Simulation summary

1. tetragonal P42/nmc ZrO2 with Pr substituting 6.25% of the cation sites and charge-compensating vacancies on 1.56% of the O sites, relaxed lattice parameters and positions (zero stress), one Zr30Pr2O63 SQS, no configurational averaging: DFT (LDA) (remark: not checked against measurements) smallest pseudocubic lattice constant 5.061 Å, middle pseudocubic lattice parameter 5.067 Å, longest pseudocubic axis 5.127 Å
2. Σ9 (114)[1-10] symmetric tilt grain boundary in L12 Al3Sc: DFT (r2SCAN) minimum Al-Al distance 2.65 Å, nearest-neighbor Al-Sc distance (shortest) 2.77 Å, minimum Sc-Sc distance 3.13 Å
3. the gas-phase dissociative ionization e⁻ + RhBr(CO)3 → Rh(CO)3 + Br⁺ + 2 e⁻: PBE0-D3(BJ)//ωB97X-D3(BJ) (remark: not checked against measurements) thermochemical onset at 0 K 14.93 eV
4. Lu-doped wurtzite AlN with Lu on 16.7% of cation sites, relaxed lattice parameters and positions (zero stress), one Al40Lu8N48 SQS, no configurational averaging: DFT (LDA) (remark: the same calculation in r2SCAN+rVV10 missed its lab check) high-frequency dielectric constant perpendicular to the c axis 4.97, out-of-plane optical dielectric constant (parallel to c) 5.18
5. monoclinic hafnia, Ar_i center: DFT (r2SCAN) (remark: the spin is unsure; a lower state may be missing) unpaired electron number in the q = +2 state 0.0, unpaired electron number in the q = 0 state 0.0, unpaired electron number in the q = -1 state 1, Ar local moment for q = -1 (PAW sphere) -0.01 Bohr magnetons
6. a-In–Ga–Zn–O with cation ratio In:Ga:Zn = 2:1:1, O atom (bonded to 2 In and 1 Ga; 3.99 Å from the defect) at an O vacancy (charge +2; the missing O was bonded to 4 In; nearest metals In at 2.1 Å, In at 2.5 Å, In at 2.6 Å, In at 2.7 Å and Zn at 3.6 Å): DFT (r2SCAN) (remark: not checked against measurements; a learned potential made the glass; without the cell's charged background, about 0.2 eV higher per unit of positive charge; with the core hole its sign may differ) O 1s binding energy shift without final-state effects, relative to the O average in the defect-free film -0.28 eV, defect-induced initial-state shift in the O 1s binding energy of the same atom 0.01 eV
7. Pd7Se2 in P21/c, No. 14, relaxed using the r2SCAN functional, b the shortest axis and c the longest: r²SCAN + SOC Fermi velocity averaged over the Fermi surface 2.73 ×10⁵ m/s
8. gas-phase reaction InH2Cl → InHCl + H: PBE0-D3(BJ) (remark: not checked against measurements) DH_298 (bond dissociation enthalpy) 276.7 kJ/mol, reaction entropy change at 298 K, 1 bar 119 J/(mol K)
9. formation of the TaF2Cl2⁺/Cl⁻ ion pair in electron collisions with free TaF2Cl3 molecules: r²SCAN-D4//ωB97X-D3(BJ) (remark: not checked against measurements) thermochemical onset at 0 K 7.84 eV
10. orthorhombic Hf0.5Zr0.5O2(100) on amorphous SiO2, Zr atom (bonded to 6 O at 2.04 to 2.25 Å; 2.3 Å from the defect's centre; 1.0 Å into the orthorhombic Hf0.5Zr0.5O2 from the interface) at an O vacancy (charge -1; spin moment 1 μB; 0.3 Å into the orthorhombic Hf0.5Zr0.5O2 from the interface) in a stack: PBEsol ΔSCF on HSE06 geometries (remark: atoms' shifts narrowly missed their lab check; one small model of the interface; the alloy is an ordered stand-in; includes a move of the unpaired electrons, which photoemission may not show) final-state (screening) component of the Zr 3d binding-energy shift with respect to the mean peak position inside the orthorhombic Hf0.5Zr0.5O2 without the defect -0.66 eV
11. gold (Au) in Fm-3m, No. 225, orientation-averaged, single crystal, diffuse surface scattering (p = 0): r²SCAN + SOC + a Boltzmann size-effect model (remark: not checked against measurements) resistivity of a 5 nm wide square wire at 295 K 19.9 μΩ-cm, resistivity of a 10 nm wide square wire at 295 K 11.6 μΩ-cm, resistivity of a 20 nm wide square wire at 295 K 7.37 μΩ-cm, resistivity of a 50 nm wide square wire at 295 K 4.81 μΩ-cm
12. CaAg in Cmcm, No. 63, r2SCAN-relaxed structure, a < c < b: r²SCAN + SOC Fermi velocity averaged over the Fermi surface 7.02 ×10⁵ m/s
13. amorphous In-Zn mixed oxide with a molar In-to-Zn ratio of 1:3, O atom (bonded to 1 In and 3 Zn; 2.74 Å from the defect) at an O vacancy (charge 0; the missing O was bonded to 1 In and 3 Zn; nearest metals Zn at 1.6 Å, Zn at 1.8 Å, In at 1.9 Å, Zn at 3.1 Å and Zn at 3.2 Å): DFT (r2SCAN) (remark: such values missed their lab check; a learned potential made the glass; it may ionize in a larger cell) ¹⁷O quadrupole coupling C_Q (eQV_zz/h) -2.03 MHz, EFG asymmetry parameter η 0.88
14. NH2/NH-terminated amorphous Si3N4 (4.3 NH2/nm², 4.3 NH/nm²), reaction N-H* + MoCl5 → N-MoCl4* + HCl at a full inhibitor layer of trichloro(propyl)silane (bound by Si(nPr)Cl3 + H* → SiC3H7Cl2* + HCl; 2.6 per nm²), surface cell area 1.16 nm², p = 10 Pa: transition-state theory on HSE06-D3(BJ)//r²SCAN+rVV10 (remark: not checked against measurements; from a constrained structure, not a true saddle; its edge-sharing tetrahedra may be unusually reactive; its electronic state is in doubt; one patch of a glass that a learned potential made; the slab has a lower form; with estimated vibrations) log10 of the net rate per site in s⁻¹ at 250 °C, ignoring competing reactions -11.3, log10 of the net rate per site in s⁻¹ at 400 °C, ignoring competing reactions -9.2, log10 of the net rate per site in s⁻¹ at 550 °C, ignoring competing reactions -7.9
15. a-In–Ga–Zn–O with cation ratio In:Ga:Zn = 2:1:2, Ga atom (bonded to 4 O; 3.94 Å from the defect) at an O vacancy (charge 0; the missing O was bonded to 2 In and 2 Zn; nearest metals Zn at 1.6 Å, Zn at 1.7 Å, In at 1.9 Å, In at 2.6 Å and Ga at 3.4 Å): LAK on r²SCAN geometries (remark: such values missed their lab check; a learned potential made the glass) C_Q (e²qQ/h) of ⁷¹Ga -9.0 MHz
16. GaAl7N8 in Cm, No. 8, Zn_Al center, ordered alloy, Wyckoff position 2a, coordinated by 4 N at an average distance of 1.90 Å: DFT (r2SCAN) nearest-neighbor Zn-N distance (charge state 0) 1.96 Å, Zn dopant offset from the lattice site at q = 0 0.06 Å, nearest-neighbor Zn-N distance (charge state -1) 2.02 Å, Zn dopant offset from the lattice site at q = -1 0.02 Å
17. clean amorphous InGaZnO4 surface, C atom (in C2H5S; bonded to 3 H and C) of reacted EtSH (split into C2H5S (on Zn) and H (on O)), at a coverage of 0.86/nm²: r²SCAN+rVV10 (remark: one small patch, and a learned potential made the glass; other products may be lower) bonded C–H distance 1.09 Å, C-C bond distance 1.51 Å, z − z(top heavy atom of the adsorbate-free surface) 1.1 Å
18. copper dialuminide (CuAl2) in I4/mcm, No. 140, Ge_Cu center: PBEsol on r²SCAN geometries (remark: not checked against measurements) E_sol(Ge), μ_Ge = E_bulk(Ge), μ_Cu = E_bulk(Cu) 1.01 eV
19. ZB GaN containing 25% calcium and 25% zirconium (cation basis), relaxed lattice parameters and positions (zero stress), one Ga24Ca12Zr12N48 SQS, no configurational averaging: DFT (LDA) (remark: not checked against measurements) lattice constant a 4.751 Å
20. gas-phase ligand exchange Pt(CH3)2(cod) + BH3 → PtH(CH3)(cod) + BH2CH3, cod: 1,5-cyclooctadiene: transition-state theory with Eckart tunneling on PBE0-D3(BJ)//ωB97X-D3(BJ) (remark: not checked against measurements; overstated, as the saddle lies below the reactants) log10 of the bimolecular rate constant in cm³/(molecule·s) at 100 °C (high-pressure limit) -11.3, log10 of the bimolecular rate constant in cm³/(molecule·s) at 200 °C (high-pressure limit) -11.8, log10 of the bimolecular rate constant in cm³/(molecule·s) at 300 °C (high-pressure limit) -12.1, log10 of the bimolecular rate constant in cm³/(molecule·s) at 400 °C (high-pressure limit) -12.3
21. gas-phase dissociative ionization e⁻ + Sn(NMe2)2 → Sn(NMe2)⁺ + NMe2 + 2 e⁻: B2GP-PLYP-D3(BJ)//ωB97X-D3(BJ) (remark: not checked against measurements) thermochemical onset at 0 K 8.82 eV
22. gas-phase reaction NbBr3 → NbBr2 + Br: a collision-limit estimate on CCSD(T)//PBE0-D3(BJ) with Lindemann falloff (remark: not checked against measurements) common logarithm of an upper bound to k in s⁻¹ at 300 °C, N2 bath gas at 100 Pa -18.2
23. Si(100)-(2×1), with one H on each dimer atom, 3-hexyne adsorbed, 1.18 nm² cell, gas at 10 Pa: transition-state theory on HSE06-D3(BJ)//r²SCAN+rVV10 (remark: not checked against measurements) log10(equilibrium coverage) of the molecularly adsorbed species at 250 °C, as a fraction of sites and with reactions neglected -8.3
24. amorphous In-Ga mixed oxide with a molar In-to-Ga ratio of 1:1, O atom (neighbours Ga at 1.87 Å (which has 3 O), Ga at 1.88 Å (4 O), In at 2.21 Å (6 O); 2.9 Å from the defect) at an O vacancy (charge +1; the missing O was bonded to 3 In and 1 Ga; nearest metals Ga at 1.8 Å, In at 2.3 Å, In at 2.6 Å, In at 2.7 Å and Ga at 3.6 Å): DFT (r2SCAN) (remark: not checked against measurements; a learned potential made the glass; this form is never the stable one in HSE06) ¹⁷O isotropic hyperfine coupling constant -62.2 MHz, smallest-magnitude principal value of the ¹⁷O hyperfine tensor -50.7 MHz, intermediate-magnitude principal component of the oxygen-17 hyperfine interaction -51.0 MHz, ¹⁷O hyperfine coupling Azz (largest-magnitude principal value) -84.9 MHz
25. the Rh adatom on Rh/Si-terminated MnP-type RhSi(010), ideal cut: RPBE + transition-state theory with r²SCAN vibrations (remark: the same calculation in r2SCAN missed its lab check on pure metals' adatoms; a lower path may exist) log10 of the surface-defect hopping diffusivity in cm²/s at 300 °C, transverse to [100] -19.7, log10 [δ_sD_s (cm³/s)] across [100], 100 °C, stoichiometric compound -42.3, log10 [δ_sD_s (cm³/s)] across [100], 300 °C, stoichiometric compound -30.5, log10 [δ_sD_s (cm³/s)] across [100], 400 °C, stoichiometric compound -27.2
26. Mg/Hf co-substituted wurtzite Al0.75Sc0.25N with cation-site fractions of 2.08% Mg and 2.08% Hf, zero stress, single Al34Sc12HfMgN48 SQS, monodomain state: DFT (LDA) (remark: not checked against measurements) C11 318 GPa, C12 154 GPa, C13 137 GPa, C33 222 GPa, C44 100 GPa
27. reaction Rh(C2H4)(Cp)* → Rh(C2H4)* + (Cp)* on Rh(211): harmonic transition-state theory on rev-vdW-DF2 (remark: this method missed its lab check on barriers; no saddle, as the path falls straight to the products) decadic logarithm of the forward rate coefficient in s⁻¹ at 200 °C 12.6, decadic logarithm of the forward rate coefficient in s⁻¹ at 300 °C 12.7, decadic logarithm of the forward rate coefficient in s⁻¹ at 400 °C 12.7, 300 °C reverse rate constant per site at unit coverages, log10(k/s⁻¹) 6.3
28. gas-phase dissociation Co(CO)(NO)(CNMe) → Co(CO)(CNMe) + NO, CNMe: methyl isocyanide: ωB97M-V//ωB97X-D3(BJ) (remark: not checked against measurements; the double hybrid and the other functionals disagree; spin-contaminated) BDE at 0 K 1.54 eV
29. clean Si0.75Ge0.25(001)-(2×1) surface, pseudomorphically strained to Si (−1.0% strain), reaction GeH4(g) → GeH3* + H* (dissociative adsorption; GeH3 goes to the Ge atom and H to the Si atom) at the two atoms of one dimer (bare Si and bare Ge), 2.36 nm² supercell: HSE06-D3(BJ)//r²SCAN+rVV10 (remark: not checked against measurements; one random arrangement of the alloy; other bonds change too; the product isn't quite the equation's) product energy referenced to the separated reactants -2.22 eV
30. slab model of the orthorhombic Pca21 ZrO2 (011) surface (free-standing, 8 cation layers), polar along c, each face carrying 1 HCl per 38 Å² surface cell: one-shot HSE06 on r²SCAN+rVV10 orbitals and geometries (remark: not checked against measurements; it may have no barrier to the lower form; sensitive to the arrangement of H; only metastable; the k-mesh can miss a band edge) surface ionization energy at the positive end of the polarization 7.04 eV, ionization potential of the negatively polarized surface 8.87 eV, electron affinity (positive polarization face) 3.07 eV, E_vac − E_CBM at the negative polar face 4.90 eV, calculated band gap (counting any surface states) 4.0 eV
31. a-In–Ga–Zn–O with cation ratio In:Ga:Zn = 5:1:3, Zn atom (bonded to 4 O at 1.86 to 2.07 Å), sample 3, generated by quenching, no defect introduced: DFT (r2SCAN) (remark: such values missed their lab check; a learned potential made the glass) ⁶⁷Zn quadrupole coupling constant (C_Q) -25.5 MHz, EFG asymmetry parameter η 0.72
32. cleavage of the Si–C bond in SiF3-CH3, a molecular model of low-k organosilicate glass, by the HF2⁻ ion in water, 3 additional explicit water molecules, 1 M etchant, associative mechanism: DLPNO-CCSD(T)/CBS//B3LYP-D4 plus ωB97M-V/SMD solvation (remark: this method missed its lab check; the change with temperature is unreliable) log₁₀(k_TST/s⁻¹) per bond (80 °C, [etchant] = 1 M) -6.5